Computed values

Compound, Case, Functional, Result
intermediate in the aqueous cleavage of the Si-P bond of Si(OH)3-PH2 (a cluster model of phosphorus-doped silicon) by HF, "3 further explicit waters, etchant at 1 mol/L, associative path; at this point: adduct", ωB97M-V/SMD//B3LYP-D4, Si(central)–P(leaving) Wiberg index 0.86; IAO atomic charge at the Si centre 1.66 e; leaving P atom charge (IAO) -0.24 e; Si-F Wiberg bond order (new bond) 0.46
the fifth transition state in the aqueous cleavage of the Si-P bond of SiF3-PH2 (a cluster model of phosphorus-doped silicon) by water, "3 further explicit waters, in pure water, associative path; at this point: Si-P breaks and H transfer", ωB97M-V/SMD//B3LYP-D4, Si(central)–P(leaving) Wiberg index 0.23; IAO atomic charge at the Si centre 1.95 e; leaving P atom charge (IAO) 0.14 e